| Compound | System | Method | Remark | Result |
|---|---|---|---|---|
| InAs (F-43m) with C on 3.12% of the As sites (5.6×10²⁰ cm⁻³) | periodic array of neutral dopants, at the undoped r2SCAN+rVV10 lattice, no spin-orbit coupling | HSE06 on r²SCAN geometries | not checked against measurements | Fermi level position below the VBM in a rigid-band model of the undoped host with the same number of holes 0.190 eV; rigid-band density of states at the Fermi level of the undoped host at the same hole concentration 4.5e+21 per eV per cm³ |
| reduced-density amorphous InGaZnO4 (ρ = 5.53 g cm⁻³) | Zn atom (bonded to 3 O; to 4 O without the defect; 2.74 Å from the defect) at interstitial H (charge -1; as a hydroxyl; nearest metals Ga at 2.4 Å, Ga at 2.5 Å, Zn at 2.5 Å, Zn at 2.7 Å and In at 2.9 Å) | r2SCAN meta-GGA | such values missed their lab check; a learned potential made the glass; metals trap two of the electrons, and in HSE06 such forms are almost never as stable as charge +1; includes a lasting rearrangement of the glass | ⁶⁷Zn NMR quadrupolar coupling parameter C_Q 52.9 MHz; EFG asymmetry parameter η 0.36 |
| V_O defect in the interface region of a-SiO2 on a-InGaZnO4, interface model 2 | 1.2 Å into the amorphous InGaZnO4 from interface 1, total charge +2, reaction: H in the O vacancy + H on a nearby anion → the vacancy + H2 | r²SCAN + harmonic transition-state theory | one path at one site in one model; the reactants have a lower arrangement; only H's modes are counted; no tunnelling; not checked against measurements | hydrogen-to-deuterium isotope effect on the forward reaction rate at 125 °C 3.2; hydrogen-to-deuterium isotope effect on the forward reaction rate at 400 °C 2.1 |
| an isolated pair of neutral Ru and La atoms | lowest electronic state found, classical scattering by the repulsive part of the potential, by centre-of-mass energy | scalar-relativistic CCSD(T) | not checked against measurements; less sure, as one determinant describes the pair poorly | cross section for momentum transfer at an energy of 100 eV 4.99 Å²; cross section for momentum transfer at an energy of 300 eV 3.42 Å²; cross section for momentum transfer at an energy of 1000 eV 1.98 Å² |
| bare Mo(110) | full inhibitor layer of chlorotrimethylsilane (bound by SiMe3Cl → SiC3H9* + Cl*), 1.54 nm² cell, 2.0 molecules per nm² | r²SCAN+rVV10 | its electronic state is in doubt | average Si-Mo distance in the surface bonds 2.71 Å; average C-Mo distance in the surface bonds 2.65 Å; mean net Bader charge of the largest adsorbed fragment per molecule -0.39 e; dipole moment change per cell with respect to the uninhibited surface (positive end outward = positive) 0.99 e Å |
| the gas-phase dissociative ionization e⁻ + SiH2(NiPr2) → SiH(NiPr2) + H⁺ + 2 e⁻ | - | B2GP-PLYP-D3(BJ)//ωB97X-D3(BJ) | not checked against measurements | thermodynamic threshold energy at 0 K 15.69 eV |
| Si(100)-(2×1)-H with singly H-terminated dimer atoms | reaction Si-H* + SiPh(OMe)3 → Si-SiPh(OMe)2* + MeOH (ligand exchange on a hydrogen-ended surface), 1.18 nm² simulation cell | RPBE//r²SCAN+rVV10 | not checked against measurements | activation barrier relative to the adsorbed state 2.22 eV; E_TS − E(separated reactants) 2.61 eV; backward barrier from the adsorbed products 1.32 eV; overall activation energy, largest rise from any state to a later one, with desorption included 2.61 eV |
| SiO2 (amorphous, Si-CH3 coverage 4.1 nm⁻²) | O atom (in a molecule with no bond to the surface; bonded to C and Si; one of 4 alike) of intact adsorbed Si(OEt)4, adsorbed at an areal density of 0.69/nm² | PBEsol ΔSCF on r²SCAN+rVV10 geometries | its lab check passed, but had no case like this; one small patch, and a learned potential made the glass | O 1s BE (vs. E_vac of the adsorbate-free surface, one-point calibration to experiment) 536.81 eV; ΔE_B(O 1s) relative to the substrate line -0.49 eV |
| an adlayer of atomic Ni on Ni(111) | 0.85 nm² cell | rev-vdW-DF2 | lies above a mixture of thinner and denser layers in rev-vdW-DF2 | electron work function at a surface coverage of 4.7 nm⁻² 4.71 eV; q_Bader per adsorbate (average, 4.7 nm⁻²) 0.03 e; electron work function at a surface coverage of 7.1 nm⁻² 4.65 eV; q_Bader per adsorbate (average, 7.1 nm⁻²) 0.01 e; electron work function at a surface coverage of 9.4 nm⁻² 4.89 eV; q_Bader per adsorbate (average, 9.4 nm⁻²) 0.00 e |
| intermediate in the aqueous oxidation of the Si-H bond of Si(OSiH3)(SiH3)2-H (a cluster model of silicon's native oxide) by HO2⁻ | 3 further explicit waters, etchant at 1 mol/L, multistep oxidation; at this point: adduct | ωB97M-V/SMD//B3LYP-D4 | - | Wiberg bond order (WBO) of the silicon–hydrogen bond to the leaving group 0.88; IAO partial charge of the central Si 0.71 e; IAO-derived partial atomic charge on the H being displaced -0.17 e |
| non-crystalline HfO2 with 6.7 surface OH groups per square nanometer | reaction Hf(MeCp)2Me2 → Hf(MeCp)2Me* + Me* (Hf(MeCp)2Me2 = dimethylbis(methylcyclopentadienyl)hafnium), 1.19 nm² periodic slab model | optB88-vdW//r²SCAN+rVV10 | not checked against measurements; one patch of a glass that a learned potential made; other bonds change too | ΔE_rxn (separated reactants → adsorbed products, surface annealed) -1.13 eV |
| single interstitial Li atom in a-ZrO2 | net charge +1, Fermi energy at midgap, cell average over ground-state sites | PBEsol on r²SCAN geometries | not checked against measurements; a learned potential made the glass | formation energy with μ_Li = E(bulk Li) -2.71 eV; solution energy relative to an isolated Li atom -4.39 eV |